Bi2GeSe4 [R-3m] | r2SCAN+rVV10 | ΔE_f: -0.36 eV atom⁻¹
FeCoGe2 [P6/mmm] | r2SCAN | ΔE_f: -0.03 eV atom⁻¹